Calculated properties

Formula & System & Method & Remark & Nuclear quadrupole coupling constant C_Q of ⁷¹Ga [MHz] \\
\hline
a-InGaZnO (In:Ga:Zn = 2:3:1) & Ga atom (bonded to 4 O; 3.72 Å from the defect) at interstitial H (charge -1; as a hydroxyl; nearest metals Ga at 2.3 Å, Ga at 2.3 Å, Ga at 2.7 Å, In at 2.8 Å and In at 2.9 Å) & HSE06 on r2SCAN geometries & such values missed their lab check; a learned potential made the glass; metals trap two of the electrons, and in HSE06 such forms are almost never as stable as charge +1 & 19.6 \\